We ran rev-vdW-DF2 on solid Fe(C11H11ClSi) (C11H11ClSi has SMILES C[Si](Cl)(c1ccc[cH-]1)c1ccc[cH-]1) (molecular crystal, space group Cc, 2 formula units per primitive cell) (remark: this method missed its lab check on differences between like compounds) and found that its ΔZPE of sublimation is -2.3 kJ/mol.

We ran ωB97M-V//ωB97X-D3(BJ) on gas-phase ligand exchange between ReF<sub>6</sub> and TiCl<sub>4</sub> to form ReClF<sub>5</sub> and TiCl<sub>3</sub>F (remark: not checked against measurements; strong spin-orbit coupling is left out) and found that its heat of reaction ΔH at 298 K is -15.5 kJ/mol, its Gibbs free energy of the products relative to the reactants at 100 °C and 1 bar is -23.3 kJ/mol, its Gibbs free energy of the products relative to the reactants at 200 °C and 1 bar is -25.3 kJ/mol, its Gibbs free energy of the products relative to the reactants at 300 °C and 1 bar is -27.3 kJ/mol and its Gibbs free energy of the products relative to the reactants at 400 °C and 1 bar is -29.3 kJ/mol.